Computed values

We ran r2SCAN on Al at the Zn position (Al(Zn)) in Ir3V2Zn (P4/mmm) (1/4 substitution) and found that its electronic density of states near the Fermi level (within about 0.4 eV) is 0.795 states/eV per atom.
When AsF2PSr2 (Pm) is calculated with MS1, the electronic density of states near the Fermi level (within about 0.4 eV) is 0.152 states/eV per atom.
We ran WC on Al3CoPtRu (P4mm) and found that its electronic density of states near the Fermi level (within about 0.4 eV) is 0.379 states/eV per atom, its DOS spin polarization near EF is 0.53 % and its maximum spin magnetic moment on a single atom is 0.274 μB.
When a neutral W-on-Mo antisite defect (W(Mo)) in MoTaW4 (P2_1/m) (calculated in a cell of 24 atoms) is calculated with PBEsol, the electronic density of states near the Fermi level (within about 0.4 eV) is 0.413 states/eV per atom.
When Rh2Si2Sm (Fmmm) is calculated with PBEsol+SOC, the electronic density of states near the Fermi level (within about 0.4 eV) is 1.623 states/eV per atom.
We ran r2SCAN+rVV10 on Au substituting for Pd in PdAl (P213) (1 in 16) and found that its electronic density of states near the Fermi level (within about 0.4 eV) is 0.202 states/eV per atom.
When the neutral Si vacancy (V(Si)) (next to 3 Ru and 6 Zr) in RuSiZr (Cc) (calculated in a cell of 36 atoms) is calculated with vdW-DF3-opt1, the electronic density of states near the Fermi level (within about 0.4 eV) is 0.511 states/eV per atom.
When a neutral interstitial C atom (C(i)) in AlMo4Nb5 (P4/mmm) (calculated in a cell of 40 atoms) is calculated with HSE06, the electronic density of states near the Fermi level (within about 0.4 eV) is 0.524 states/eV per atom.
When Rh at the Ir position (Rh(Ir)) in FeIr3 (Pm-3m) (1/24 substitution) is calculated with PBEsol (remark: doubtful), the electronic density of states near the Fermi level (within about 0.4 eV) is 1.099 states/eV per atom, the DOS spin polarization near EF is 0.06 %, the net spin magnetization integrated over the cell is 0.146 μB and the maximum spin magnetic moment on a single atom is 2.347 μB.
We ran SG4 on the neutral La vacancy (V(La)) in Al3CoLa3Sn2 (P31m) (calculated in a cell of 27 atoms) and found that its electronic density of states near the Fermi level (within about 0.4 eV) is 0.585 states/eV per atom.
When Sc at the Ti position (Sc(Ti)) (next to 12 Nb and 2 Ti) in Nb13Ti3 (Amm2) (1/6 substitution) is calculated with r2SCAN, the electronic density of states near the Fermi level (within about 0.4 eV) is 1.400 states/eV per atom.
We ran r2SCAN on the neutral C vacancy (V(C)) (next to 4 Nb and 2 Ti) in C2N6Nb3Ti5 (Pm) (calculated in a cell of 32 atoms) and found that its electronic density of states near the Fermi level (within about 0.4 eV) is 0.401 states/eV per atom.
We ran N12 on Zr6AlGaP (P-6) and found that its electronic density of states near the Fermi level (within about 0.4 eV) is 0.978 states/eV per atom and its alloy formation enthalpy from the P-62m parent compounds Zr6Al2P and Zr6Ga2P is 0.488 meV/atom.
We ran HISS on Al at the Ni position (Al(Ni)) in FeNiPt2 (P4/mmm) (1/8 substitution) (remark: doubtful: the run may have ended in a false, metastable or unconverged electronic or spin state) and found that its electronic density of states near the Fermi level (within about 0.4 eV) is 0.204 states/eV per atom, its DOS spin polarization near EF is -13.32 %, its net spin magnetization integrated over the cell is 41.44 μB and its maximum spin magnetic moment on a single atom is 3.768 μB.
When a neutral native N interstitial (N(i)) in In2NTi2 (R-3m) (calculated in a cell of 35 atoms) is calculated with HSE06, the electronic density of states near the Fermi level (within about 0.4 eV) is 0.340 states/eV per atom.
We ran PBEsol on a neutral Co-on-Ir antisite defect (Co(Ir)) (next to 1 Co, 8 Ir and 3 Ni) in CoIr6Ni (C2/m) (calculated in a cell of 32 atoms) and found that its electronic density of states near the Fermi level (within about 0.4 eV) is 1.200 states/eV per atom, its DOS spin polarization near EF is -4.08 %, its net spin magnetization integrated over the cell is 6.909 μB and its maximum spin magnetic moment on a single atom is 1.250 μB.